First-principles data

formula	space group	theory	remark	ΔHf [eV per atom]	measured
ordered Ba₀.₅Sr₀.₅HfO₃	Fm3̄m	r²SCAN	doubtful: it includes the strain energy of another functional's geometry	-3.73	-
In₆P₂As₃Sb	Cm	GGA-PBEsol	-	-0.16	-
Bi₄O₃Se₃	C2	PBE+D3(BJ)	-	-0.68	-
Ga₃Al₃NSb₅	P3m1	PET-OMAD-S (machine-learned potential)	-	0.01	-
Mg₆S₂Se₃Te	P3m1	GGA-PBEsol	-	-1.19	-
ZnSnN₂	R3m	GGA-PBE	doubtful: it includes the strain energy of another functional's geometry	0.17	-
GaAlNSb	R3m	PBE+D3	-	0.01	-
Co₃Pd₂Si₁₀	C2/m	MACE-MPA-0 (machine-learned potential)	-	-0.37	-
Pr2Cr3Mn9P7	P-6	GGA-PBE	-	-0.59	-
low cristobalite (SiO₂)	-	r²SCAN	-	-3.02	formation enthalpy = -909.5 kJ/mol (α-cristobalite, 298 K)
ordered GaAl₀.₅In₀.₅NAs	P3m1	r2SCAN+rVV10	doubtful: it includes the strain energy of another functional's geometry	-0.13	-
Gd₂RuGa₃	P6₃/mmc	PBE+U	-	-0.59	-